Cu₅Au₆As [Immm]
functional: r2SCAN meta-GGA
L*: 84
CIELAB a* (+ red, − green): 0.00
CIELAB b*: 7
chroma (C*ab): 7